Calculated properties

Formula & Space group & Case & Theory & Remark & Formation energy [eV/atom] \\
\hline
Sr$_{2}$LiAl$_{7}$ & P$\bar{4}$m2, #115 & - & r2SCAN & - & -0.25 \\
CsLiWO$_{4}$ & I$\bar{4}$, #82 & - & HSE06 & - & -2.21 \\
NiWP$_{2}$ & P6$_{3}$/mmc, #194 & - & PET-OMat-S (machine-learned potential) & - & -0.45 \\
PbTiGeO$_{5}$ & C2/c, #15 & - & MACE-MPA-0 (machine-learned potential) & - & -2.24 \\
C2GeSi & R3m & - & BEEF-vdW & doubtful: it includes the strain energy of another functional's geometry & 0.38 \\
CaLaMn$_{4}$As$_{4}$ & P4/mmm, #123 & - & SevenNet-0 (machine-learned potential) & - & -0.63 \\
LiTiRhGe & F-43m & - & RPA@r²SCAN & doubtful: it includes the strain energy of another functional's geometry & -0.73 \\
TiHfCr & Imma, #74 & - & MACE-MPA-0 (machine-learned potential) & - & 0.02 \\
PdPtTi2 & Pm & - & RPA@r²SCAN & doubtful: it includes the strain energy of another functional's geometry & -0.76 \\
Sc$_{3}$CP & Cmcm, #63 & - & r²SCAN+SOC & - & -1.08 \\
Ti2Cu3Ni & Cmmm & - & BLYP & doubtful: it includes the strain energy of another functional's geometry & 0.00 \\
Y$_{2}$FeC & Immm, #71 & in the ferromagnetic phase & r2SCAN & doubtful & -0.27 \\